Computed values

Crystal; Method; Remark; Barrier height from the adsorbed reactant to the transition state [eV]
the reaction CCHC* → CHC* + C* on Ru(10-15); RPBE//rev-vdW-DF2; -; 0.87
the reaction CH3CCHC(CH2)O* → CH3CCHC(CH)O* + H* on Mo(321); rev-vdW-DF2; this method missed its lab check; 0.74